Calculated properties

| compound | space group | case | method | result |
|---|---|---|---|---|
| Sr2PdAg | P4/mmm | La(Sr) defect, 1-in-16 replacement | HISS | density of states N(E) averaged over approximately EF ± 0.4 eV 0.450 states/eV per atom |
| Au7ZnIn2Sb2 | Fmmm | Ni substituting for Au (6-fold site), 1 in 14 | r2SCAN | substitution energy E_sub 0.29 eV |